Computed values

Within optB88-vdW//rev-vdW-DF2, the reaction Ru(CH2CHCHCH2)(PhEt)* → Ru(cyclo[C(CHCH3)CHCHCHCHCH])(CH2CHCHCH2)* + H* on Ru(0001) precovered with 7.5 CO per nm² (1.59 nm² cell, PhEt: ethylbenzene) (remark: the same calculation in rev-vdW-DF2 missed its lab check on clean surfaces' barriers; an adsorbate's ring lies on the surface, and has nearly left its metal; an adsorbed state may be short-lived) is found to have a transition-state energy relative to the adsorbed reactant of 0.74 eV. the reaction IrH(CO)4* → Ir(CO)4* + H* on Ir(111) precovered with 7.8 O per nm² (1.03 nm² cell) was studied in r2SCAN+rVV10//rev-vdW-DF2 (remark: the same calculation in rev-vdW-DF2 missed its lab check on clean surfaces' barriers; the layer rearranges into a higher form than its reference, and a lower one may exist; an adsorbed state may be short-lived), where its transition-state energy relative to the adsorbed reactant equals 0.03 eV. surface Al(CH3)3 splitting into Al(CH3)2 and CH3, all adsorbed, on Al/Co-terminated CoAl(110) precovered with 6.6 Cl per nm² (surface cell area 0.91 nm²) was studied in optB88-vdW//rev-vdW-DF2 (remark: the same calculation in rev-vdW-DF2 missed its lab check on clean surfaces' barriers; the saddle has no imaginary mode on a rigid slab; the layer rearranges into a higher form than its reference, and a lower one may exist; DFT didn't follow the whole path), where its transition-state energy relative to the adsorbed reactant equals 0.44 eV and its activation energy of the reverse reaction from the separately adsorbed products equals 0.95 eV. the elementary step CH2C* + * → CHC* + H* on Ni2Al3(10-11) with Al termination was studied in RPBE//rev-vdW-DF2, where its transition-state energy relative to the adsorbed reactant equals 1.70 eV. the reaction H2O* → OH* + H* on Si-terminated IrSi(011) (axes b < a < c) precovered with 15.3 Si per nm² (1.57 nm² cell) was studied in RPBE//rev-vdW-DF2 (remark: the surface itself rearranges; the layer is metastable), where its transition-state energy relative to the adsorbed reactant equals 0.21 eV and its activation energy of the reverse reaction from the separately adsorbed products equals 1.94 eV. the reaction Ni(NO)* → Ni* + NO* on Ni/Si-terminated NiSi(010) (axes b < a < c) was studied in optB88-vdW//rev-vdW-DF2 (remark: the same calculation in rev-vdW-DF2 missed its lab check), where its transition-state energy relative to the adsorbed reactant equals 0.45 eV. Within RPBE//rev-vdW-DF2, Ti(CH3)Cl3* → TiCl3* + CH3* on Al3Ti(110) with Al termination and a C2H5 precoverage of 5.7 per nm² (surface cell area 1.4 nm²) (remark: an adsorbed state may be short-lived; the program warned about an electronic state; the layer rearranges into a higher form than its reference, and a lower one may exist; a lower path may have been missed; only an estimate, as no saddle converged; the reactant is unbound in this method, so this means little) is found to have a transition-state energy relative to the adsorbed reactant of 2.95 eV. the reaction Rh(CH2CHCHCH2)(Cp)* → Rh(CH2CHCHCH)(Cp)* + H* on Rh(100) was studied in rev-vdW-DF2 (remark: this method missed its lab check; an adsorbate's ring lies on the surface, and has nearly left its metal; it probably has a faster way to split), where its transition-state energy relative to the adsorbed reactant equals 0.69 eV. Within r2SCAN+rVV10//rev-vdW-DF2, the reaction Al(Me-amd)(C2H5)2* → Al(Me-amd)(C2H5)* + C2H5* on Al-terminated NiAl(100) (Me-amd: N,N'-dimethylacetamidinate) (remark: the same calculation in rev-vdW-DF2 missed its lab check; a bond is so stretched that an adsorbate may be little more than its pieces) is found to have a transition-state energy relative to the adsorbed reactant of 0.56 eV. the reaction NH3* → NH2* + H* on Mo(321) precovered with 1.2 C6H6 per nm² (1.67 nm² cell) was studied in optB88-vdW//rev-vdW-DF2 (remark: the same calculation in rev-vdW-DF2 missed its lab check on clean surfaces' barriers), where its transition-state energy relative to the adsorbed reactant equals 0.65 eV and its activation energy of the reverse reaction from the separately adsorbed products equals 2.07 eV. Within r2SCAN+rVV10//rev-vdW-DF2, the reaction Ru(CO)4* → Ru(CO)3* + CO* on Al-terminated RuAl(100) precovered with 13.0 H per nm² (1.07 nm² cell) (remark: the same calculation in rev-vdW-DF2 missed its lab check on clean surfaces' barriers; the layer rearranges into a higher form than its reference, and a lower one may exist; it may split as it lands; the saddle has no imaginary mode on a rigid slab) is found to have a transition-state energy relative to the adsorbed reactant of 0.11 eV. Within optB88-vdW//rev-vdW-DF2, the reaction Ni(CH2CHCH2)2* → Ni(CH2CHCH2)(CH2CHCH)* + H* on Ni-terminated δ-Ni2Si(100) (axes b < a < c) precovered with 7.6 H per nm² (surface cell area 1.05 nm²) (remark: the same calculation in rev-vdW-DF2 missed its lab check on clean surfaces' barriers; the layer rearranges into a higher form than its reference, and a lower one may exist) is found to have a transition-state energy relative to the adsorbed reactant of 1.00 eV and a TS energy vs. gas-phase reactant of -1.44 eV. the reaction SiBrCl2* → SiCl2* + Br* on Si-terminated ZrSi2(021) (axes c < a < b) was studied in optB88-vdW//rev-vdW-DF2 (remark: the same calculation in rev-vdW-DF2 missed its lab check), where its transition-state energy relative to the adsorbed reactant equals 0.36 eV. Within optB88-vdW//rev-vdW-DF2, the reaction SiH3CH3* → SiH2CH3* + H* on Si-terminated TaSi2(10-12) precovered with 11.8 Si per nm² (1.53 nm² cell) (remark: the same calculation in rev-vdW-DF2 missed its lab check on clean surfaces' barriers) is found to have a transition-state energy relative to the adsorbed reactant of 0.66 eV, an activation energy of the reverse reaction from the separately adsorbed products of 1.76 eV and a TS energy vs. gas-phase reactant of 0.18 eV. Within optB88-vdW//rev-vdW-DF2, the reaction MoH2Cp2* → MoH2(cyclo[CCHCHCHCH])(Cp)* + H* on Mo/N-terminated β-Mo2N(001) (remark: the same calculation in rev-vdW-DF2 missed its lab check; an adsorbate's ring lies on the surface, and has nearly left its metal; it probably has a faster way to split) is found to have a transition-state energy relative to the adsorbed reactant of 0.55 eV. *CHCCHCHCHO → *CHCCHCHCO + *H over Pt(111) was studied in r2SCAN+rVV10//rev-vdW-DF2 (remark: the same calculation in rev-vdW-DF2 missed its lab check), where its transition-state energy relative to the adsorbed reactant equals 0.49 eV and its TS energy vs. gas-phase reactant equals -3.49 eV. Within RPBE//rev-vdW-DF2, the reaction I2* → 2 I* on Si-terminated MnP-type RhSi(011) (axes b < a < c) precovered with 8.8 Cl per nm² (surface cell area 1.58 nm²) (remark: the saddle has no imaginary mode on a rigid slab; the reactant is unbound in this method, so this means little) is found to have a transition-state energy relative to the adsorbed reactant of 0.90 eV. the reaction COH* → OH* + C* on Hf/N-terminated HfN(100) was studied in r2SCAN+rVV10//rev-vdW-DF2 (remark: the same calculation in rev-vdW-DF2 missed its lab check), where its transition-state energy relative to the adsorbed reactant equals 0.06 eV. Within RPBE//rev-vdW-DF2, the surface reaction CH2C(CH)NCCHN_ads → CH2C(C)NCCHN_ads + H_ads on CoSi2(110), Co/Si termination is found to have a transition-state energy relative to the adsorbed reactant of 1.72 eV. Within rev-vdW-DF2, the reaction Ti(CH3CH(CH3)O)4* → TiO(CH3CH(CH3)O)3* + CH3CHCH3* on N/Ti-terminated TiN(100) (remark: this method missed its lab check) is found to have a transition-state energy relative to the adsorbed reactant of 1.17 eV and a TS energy vs. gas-phase reactant of -2.74 eV. Within optB88-vdW//rev-vdW-DF2, the reaction SiH3CH3* → CH3* + SiH3* on Si-terminated tetragonal WSi2(112) precovered with 12.9 O per nm² (1.24 nm² cell) (remark: the same calculation in rev-vdW-DF2 missed its lab check on clean surfaces' barriers; the surface itself rearranges; the layer rearranges into a higher form than its reference, and a lower one may exist; may include a further rebuilding of the surface) is found to have a transition-state energy relative to the adsorbed reactant of 3.50 eV, an activation energy of the reverse reaction from the separately adsorbed products of 3.60 eV and a TS energy vs. gas-phase reactant of 2.81 eV. Within rev-vdW-DF2, the reaction AlH(CH3)2* → Al(CH3)2* + H* on Al-terminated γ-TiAl(110) precovered with 4.4 N(CH3)2 per nm² (1.37 nm² cell) (remark: this method missed its lab check on clean surfaces' barriers; the layer rearranges into a higher form than its reference, and a lower one may exist; an adsorbed state may be short-lived) is found to have a transition-state energy relative to the adsorbed reactant of 0.03 eV. Within optB88-vdW//rev-vdW-DF2, the elementary step SiHCl3* → SiCl3* + H* on tetragonal MoSi2(112) (Si termination) with C6H6 pre-adsorbed at 1.8 per nm² (surface cell area 1.65 nm²) (remark: the same calculation in rev-vdW-DF2 missed its lab check on clean surfaces' barriers; only an estimate, as no saddle converged) is found to have a transition-state energy relative to the adsorbed reactant of 0.54 eV. Within RPBE//rev-vdW-DF2, the reaction Al(C2H5)2Cl* → Al(C2H5)Cl* + C2H5* on Al/Cu-terminated θ-CuAl2(101) (remark: the saddle is mainly another motion than the bond's breaking) is found to have a transition-state energy relative to the adsorbed reactant of 0.49 eV and a TS energy vs. gas-phase reactant of 0.10 eV. Within optB88-vdW//rev-vdW-DF2, the decomposition of adsorbed HfBr4 to adsorbed HfBr3 and adsorbed Br on silicon-terminated HfSi(210) (indexed with b < c < a) (remark: the same calculation in rev-vdW-DF2 missed its lab check) is found to have a transition-state energy relative to the adsorbed reactant of 0.41 eV and a TS energy vs. gas-phase reactant of -2.40 eV. H loss from adsorbed Rh(CH2CHCH2)(CO)2 to give Rh(CH2CHCH)(CO)2* and H* on Al/Rh-terminated RhAl(110) with 15.8 atoms/nm² of predeposited Al (surface cell area 1.01 nm²) was studied in r2SCAN+rVV10//rev-vdW-DF2 (remark: the same calculation in rev-vdW-DF2 missed its lab check on clean surfaces' barriers; the surface itself rearranges), where its transition-state energy relative to the adsorbed reactant equals 1.68 eV and its TS energy vs. gas-phase reactant equals -0.22 eV. Al(CH3)2Cl* → Al(CH3)2* + Cl* on Al/Sc-terminated Al3Sc(111) with 8.6 preadsorbed CH3 per nm² (surface cell area 1.16 nm²) was studied in RPBE//rev-vdW-DF2 (remark: the reactant is unbound in this method, so this means little), where its transition-state energy relative to the adsorbed reactant equals 2.04 eV. Within r2SCAN+rVV10//rev-vdW-DF2, IrCl(CO)3* → Ir(CO)3* + Cl* on Al/Ir-terminated IrAl(110) with 3.9 preadsorbed C2H5 per nm² (surface cell area 1.02 nm²) (remark: the same calculation in rev-vdW-DF2 missed its lab check on clean surfaces' barriers; the saddle has no imaginary mode on a rigid slab) is found to have a transition-state energy relative to the adsorbed reactant of 0.35 eV. the reaction SiCl3CH3* → SiCl2CH3* + Cl* on Si/Ti-terminated C54-TiSi2(131) (axes a < b < c) was studied in r2SCAN+rVV10//rev-vdW-DF2 (remark: the same calculation in rev-vdW-DF2 missed its lab check), where its transition-state energy relative to the adsorbed reactant equals 0.36 eV and its TS energy vs. gas-phase reactant equals -0.64 eV.